Calculated properties

- Y4Au3Li in P4/mmm: r²SCAN formation energy per atom -0.70 eV per atom
- LaHCl₂ in P6₃/mmc: r2SCAN+D3(BJ) formation energy per atom -2.17 eV per atom
- Pd₂Si₃ in P6₃/mmc: r²SCAN formation energy per atom -0.27 eV per atom
- Hf2SnS3Se3 in P3m1: vdW-DF3-opt2 formation energy per atom -1.15 eV per atom
- Zr₂NbAu in P4/mmm: TM formation energy per atom -0.26 eV per atom
- BaSr₂O₃ in P-3m1: r2SCAN+D3(BJ) formation energy per atom -2.95 eV per atom
- perovskite YGaO3 in Pnma: MACE-MPA-0+D3(BJ) (machine-learned potential) formation energy per atom -2.96 eV per atom
- Ru2Ir3Ag in P4/mmm: r²SCAN formation energy per atom 0.10 eV per atom
- Nb₂Mn in I4/mmm: PET-OMat-S (machine-learned potential) formation energy per atom -0.05 eV per atom
- HgZnSn₂As₄ in I-4: HSE06 formation energy per atom -0.17 eV per atom
- Pb₂SiGe₃ in P3m1: HSE06 formation energy per atom 0.29 eV per atom
- Zn₃Al₃Sb₂AsSe₃ in Cm: HSE06 formation energy per atom -0.62 eV per atom